Calculated properties

Crystal; Space group; Theory; Average electron effective mass [m_e]
InAlO3; Cm; DFT-PBE; 0.27